First-principles data

Sr10N5BrCl4 [R-3m] by r2SCAN → electrons per atom (filled shells, N 2p) 4.9, band centre from the valence band top (filled shells, N 2p) -0.32 eV, electrons per atom (filled shells, Br 4p) 5.7, band centre from the valence band top (filled shells, Br 4p) -4.16 eV, electrons per atom (filled shells, Cl 3p) 5.8, band centre from the valence band top (filled shells, Cl 3p) -4.88 eV
Sc3Co7Al2 [R-3m] by r2SCAN → electrons per atom (filled shells, Sc 3d) 1.9, band centre from the Fermi level (filled shells, Sc 3d) -2.10 eV, electrons per atom (filled shells, Co 3d) 7.8, band centre from the Fermi level (filled shells, Co 3d) -2.43 eV, electrons per atom (filled shells, Al 3p) 2.5, band centre from the Fermi level (filled shells, Al 3p) -3.61 eV
La6IrIn3 [Pnnm] by r2SCAN → electrons per atom (filled shells, In 5s) 1.2, band centre from the Fermi level (filled shells, In 5s) -5.20 eV, electrons per atom (filled shells, In 5p) 2.1, band centre from the Fermi level (filled shells, In 5p) -1.17 eV
C12H20N10O6Zn [P-1] by r2SCAN+rVV10 → electrons per atom (filled shells, N 2p) 3.4, band centre from the valence band top (filled shells, N 2p) -3.59 eV, electrons per atom (filled shells, H 1s) 0.5, band centre from the valence band top (filled shells, H 1s) -5.94 eV
Br3Cl2HK6 [C2/m] by r2SCAN+rVV10 → electrons per atom (filled shells, K 3p) 6.0, band centre from the valence band top (filled shells, K 3p) -12.70 eV, electrons per atom (filled shells, H 1s) 1.6, band centre from the valence band top (filled shells, H 1s) -0.04 eV, electrons per atom (filled shells, Br 4p) 5.8, band centre from the valence band top (filled shells, Br 4p) -1.75 eV
Ga3ITe3 [Pnma] by r2SCAN+rVV10 → electrons per atom (filled shells, Ga 4s) 1.2, band centre from the valence band top (filled shells, Ga 4s) -6.40 eV, electrons per atom (filled shells, Ga 4p) 1.9, electrons per atom (filled shells, Te 5s) 1.7, band centre from the valence band top (filled shells, Te 5s) -10.74 eV, electrons per atom (filled shells, Te 5p) 4.1
GeN3Ti4 [P63/mmc] by r2SCAN → electrons per atom (filled shells, N 2p) 4.2, band centre from the Fermi level (filled shells, N 2p) -5.72 eV
CuRu3Sc2 [R-3m] by r2SCAN → electrons per atom (filled shells, Sc 3d) 1.8, band centre from the Fermi level (filled shells, Sc 3d) -2.18 eV, electrons per atom (filled shells, Ru 4d) 7.4, band centre from the Fermi level (filled shells, Ru 4d) -2.77 eV, electrons per atom (filled shells, Cu 3d) 9.6, band centre from the Fermi level (filled shells, Cu 3d) -3.58 eV
Ge3La2PdPt4 [P-4m2] by r2SCAN → electrons per atom (filled shells, La 5d) 2.0, band centre from the Fermi level (filled shells, La 5d) -2.87 eV, electrons per atom (filled shells, La 4f) 0.2, band centre from the Fermi level (filled shells, La 4f) -2.14 eV, electrons per atom (filled shells, Pd 4d) 9.3, band centre from the Fermi level (filled shells, Pd 4d) -2.79 eV
Mg7Ni5Y [Imm2] by r2SCAN → electrons per atom (filled shells, Y 4d) 2.7, band centre from the Fermi level (filled shells, Y 4d) -1.96 eV, electrons per atom (filled shells, Ni 3d) 9.0, band centre from the Fermi level (filled shells, Ni 3d) -1.58 eV
Co2NiSb6 [P-31m] by r2SCAN → electrons per atom (filled shells, Sb 5p) 3.3, band centre from the Fermi level (filled shells, Sb 5p) -3.15 eV
Co4Ga11Zn [P2/m] by r2SCAN → electrons per atom (filled shells, Ga 4p) 2.1, band centre from the Fermi level (filled shells, Ga 4p) -4.25 eV
Ag2Pt(NH3)4(C2O4)2 [P21/c] by r2SCAN+rVV10 → electrons per atom (filled shells, Ag 4d) 9.8, band centre from the valence band top (filled shells, Ag 4d) -2.88 eV, electrons per atom (filled shells, Pt 5d) 8.4, band centre from the valence band top (filled shells, Pt 5d) -2.22 eV, electrons per atom (filled shells, C 2p) 1.5, band centre from the valence band top (filled shells, C 2p) -7.19 eV
C2CrV [R-3m] by r2SCAN → electrons per atom (filled shells, V 3d) 3.7, band centre from the Fermi level (filled shells, V 3d) -3.96 eV, electrons per atom (filled shells, Cr 3d) 4.9, band centre from the Fermi level (filled shells, Cr 3d) -3.31 eV, electrons per atom (filled shells, C 2p) 3.3, band centre from the Fermi level (filled shells, C 2p) -4.49 eV
Tl6In3Br14 [P3] by r2SCAN+rVV10 → electrons per atom (filled shells, Br 4p) 5.3, band centre from the valence band top (filled shells, Br 4p) -3.43 eV
BaRbSe4U [I4mm] by r2SCAN+rVV10 → electrons per atom (filled shells, Rb 4p) 6.0, band centre from the valence band top (filled shells, Rb 4p) -10.39 eV, electrons per atom (filled shells, Ba 5p) 6.0, band centre from the valence band top (filled shells, Ba 5p) -13.17 eV, electrons per atom (filled shells, U 6d) 2.8, electrons per atom (filled shells, U 5f) 2.9